DFT results

## reaction MoHCp2* → MoH(Cp)* + (Cp)* on Mo(110)
rev-vdW-DF2 results
remark: the saddle has no imaginary mode on a rigid slab
r(Mo···C) of the scissile bond in the transition structure: 3.03 Å
Q_ads^TS (Bader, net): -1.28 e
ZPE correction to the forward barrier: 0.01 eV